First-principles data

[RPBE at r²SCAN's lattice] C (Fd-3m), Sn on C's site next to interstitial C, charge -2, Cs symmetry, local vibrational mode: the highest of 6 found about its light atoms, mainly a stretch of C-C (remark: the defect has a further local mode, which wasn't calculated): harmonic vibrational frequency = 1846 cm-1
[HSE06 at r²SCAN's lattice] 4H-SiC (P63mc), magnesium substitutional on silicon, 4H polytype, charge 0, C3v symmetry, local vibrational mode: the 2nd highest of 3, mostly of atoms other than the defect's Mg, 2-fold degenerate, in a phonon gap (remark: its lab check passed, but had no case like this): harmonic vibrational frequency (96-site supercell, single k-point) = 642 cm-1
[r²SCAN] ferroelectric orthorhombic HfO2, silicon substitutional on hafnium next to a nitrogen substitutional on oxygen, charge -1, at a 4-fold site of O, C1 symmetry, local vibrational mode: the 2nd highest of 3, mainly a stretch of O-Si (remark: its lab check passed, but had no case like this; the structure may be metastable in r2SCAN): harmonic vibrational frequency = 847 cm-1, harmonic frequency with the defect's ²⁸Si replaced by ³⁰Si = 839 cm-1, harmonic vibrational frequency with the defect's ¹⁴N replaced by ¹⁵N = 845 cm-1, ω_harm (¹⁶O→¹⁸O, one O at 1.67 Å from defect Si) = 828 cm-1
[PBEsol] β-Si3N4(0001) with 6.0 NH2 and 6.0 NH per nm², band of the antisymmetric C-H stretch of CH3 bonded to C (4 modes per cell) at the reacting site before the step N-Hf(NH2)(NEtMe)2* + NH3 → N-Hf(NH2)2(NEtMe)* + HNEtMe (earlier: Hf(NEtMe)4 binds at N-H and loses NEtMe as HNEtMe, then NH3 replaces the grafted group's NEtMe with NH2, releasing HNEtMe), 1.5 nm² cell (remark: such values missed their lab check in r2SCAN+rVV10): intensity-weighted average harmonic wavenumber = 3014 cm-1
[HSE06 at r²SCAN's lattice] rhombohedral LaAlO3, strontium substitutional on lanthanum next to a nitrogen substitutional on oxygen, charge +2, C1 symmetry, local vibrational mode: the 2nd highest of 3 found about its light atoms, mainly a stretch of O-N (remark: its lab check passed, but had no case like this): harmonic vibrational frequency = 898 cm-1
[HSE06 at r²SCAN's lattice] zinc blende AlAs, vacancy on the aluminum sublattice next to an oxygen substitutional on arsenic, charge 0, C3v symmetry, local vibrational mode: the 3rd highest of 5, mostly of atoms other than the defect's O, 2-fold degenerate, in a phonon gap (remark: its lab check passed, but had no case like this; the ground state's spin is unsure): harmonic vibrational frequency (64-site supercell, single k-point) = 315 cm-1
[PBEsol] bare Ir(111) surface, band of the Ir-O stretch of O bonded to Ir and Mo (2 modes per cell) at the reacting site before the step MoO2Cl* → MoO2* + Cl* (earlier: MoO2Cl2 dissociates at its bond to Cl), 1.0 nm² supercell (remark: such values missed their lab check in r2SCAN+rVV10): intensity-weighted average harmonic wavenumber = 379 cm-1
[RPBE] diamond-cubic Ge, lithium in an interstitial position next to an aluminum substitutional, at the measured lattice, charge 0, C3v symmetry, local vibrational mode: the 2nd highest of 4, 2-fold degenerate: harmonic vibrational frequency (64-site supercell, single k-point) = 365 cm-1
[r²SCAN+rVV10] (101)-oriented alpha-cristobalite SiO2 with 4.9 Q3 Si-OH surface sites per nm², gain peak (mostly the antisymmetric N-C stretch of CH2 bonded to C and N) in the infrared difference spectrum (after less before, reacting groups only, field normal to the surface, 20 cm-1 line width) of the step O-H* + SiMe3(NC4H8) → O-SiMe2(NC4H8)* + CH4, 1.6 nm² supercell (remark: such values missed their lab check in r2SCAN+rVV10; the product may have lower forms): harmonic frequency = 1084 cm-1
[HSE06 at r²SCAN's lattice] theta-Al2O3, hydrogen in an interstitial position next to a nitrogen substitutional on oxygen, charge 0, at a 3-fold site of O, Cs symmetry, local vibrational mode: the 2nd highest of 2, a bend or wag of H across its bond to N (remark: may lie within the host's longitudinal optical band): harmonic vibrational frequency = 1010 cm-1
[HSE06 at r²SCAN's lattice] wurtzite GaN (P63mc), Ge on Ga's site next to interstitial N, charge +1, C1 but nearly Cs symmetry, local vibrational mode: the 3rd highest of 4, mostly of atoms other than the defect's N (remark: may lie within the host's longitudinal optical band): harmonic vibrational frequency = 769 cm-1
[r²SCAN+rVV10] clean Si(111)-2×2 with adatoms, band of the bend of SiH bonded to two Cl and Si (the lower in wavenumber of 2 such; one mode per cell) at the reacting site after the step SiH2Cl2(g) → SiHCl2* + H* (at an adatom and the nearest rest atom (bare Si and bare Si)), 1.5 nm² supercell (remark: the product may have lower forms): harmonic frequency = 728 cm-1, harmonic freq. (deuterated, H → D) = 575 cm-1